Calculated properties

aqueous [In(C9H6NO)(H2O)4]²⁺, octahedral, singlet, ligand bound by 1 phenolic O and 1 ring N; ligand, in any protonation state: 8-hydroxyquinolinate; B3LYP-D4/C-PCM with 12 explicit outer waters; mean bond length from In to the ligand's phenolic O: 2.180 Å; mean bond length from In to the ligand's ring N: 2.232 Å; mean bond length from In to water: 2.202 Å; number of hydrogen bonds donated to the outer waters: 8; number of hydrogen bonds accepted from the outer waters: 2